Calculated properties

formula; system; theory; length of the new Ge-H bond in the product [Å]
Ge(111) surface with each topmost Ge atom bonded to one H atom; etch step (*Ge)SiH3 + HCl(g) → *GeH + SiH3Cl(g) (HCl breaking the last Si-Ge back bond), A_cell = 1.25 nm²; r2SCAN+rVV10; 1.54